DFT results

* gaseous ReO3(OMe): PBE0-D3(BJ) shortest Re-O distance, centre to ligand 1.692 angstrom, longest center-to-ligand Re-O distance 1.838 angstrom, intrinsic atomic orbital charge on the central Re 2.10 e, Bader charge of the central Re atom 2.94 e
* gaseous ReO3(OMe)⁻, doublet, anion of: methoxotrioxorhenium: ωB97X-D3(BJ) shortest Re–O bond length (central atom to ligand) 1.725 angstrom, longest Re–O distance from the central atom to a ligand 1.934 angstrom, min ∠O-Re-O 91 deg, largest angle subtended at Re by two O atoms 117 deg
* gaseous ReO3Me⁺, doublet, rearranged, cation of: methyltrioxorhenium: ωB97X-D3(BJ) shortest Re–O distance 1.663 angstrom, Re–C separation 3.172 angstrom